Simulation summary

With r2SCAN meta-GGA, we obtain for C on O's site next to interstitial F in alpha-quartz SiO2 (P3221) (charge +1, C1 symmetry, local vibrational mode: the 2nd highest of 2, an asymmetric Si-C-Si stretch, in a phonon gap) a mode kinetic energy fraction on the defect C of 0.79, a fraction of the mode's kinetic energy on a Si atom 1.90 Å from the defect's C atom of 0.10, a fraction of the mode's kinetic energy on a Si atom 1.91 Å from the defect's C atom of 0.07 and an angle between the c axis and the displacement of the defect C atom of 53 °.
Calculations on the reaction Ru(acac)2* → Ru(CH3C(O)CC(CH3)O)(acac)* + H* on Al-terminated RuAl(100) (acac: acetylacetonate) with rev-vdW-DF2 (remark: this method missed its lab check; the barrier may be too low, as DFT didn't follow the whole path) yield an E_TS − E_IS, with the adsorbed reactant as initial state of 1.96 eV.
With r2SCAN molecular dynamics, we obtain for one impact of a neutral 15 eV Ar atom on single-layer MoS2 (target at 0 K, bombarded at normal incidence, line of incidence 1.44 and 1.89 Å from two S atoms in the top surface plane, depth zero at the highest host atom, negative on the vacuum side) (remark: one trajectory, not a mean) a PE gain (t = 70.3 fs) of 9.46 eV, a PE gain (t = 88.2 fs) of 7.84 eV, a PE gain (t = 101.4 fs) of 5.95 eV, a PE gain (t = 113.9 fs) of 5.56 eV, a PE gain (t = 126.2 fs) of 5.59 eV and a PE gain (t = 170 fs) of 4.39 eV.
Calculations on the gas-phase EI fragmentation pathway Ni(CO)3(N2) + e⁻ → [Ni(CO)2(N2)]⁺ + CO + 2e⁻ with ωB97M-V//ωB97X-D3(BJ) (remark: not checked against measurements; far from the other functionals; the double hybrid and the other functionals disagree) yield a 0 K thermochemical limit for the reaction of 8.18 eV.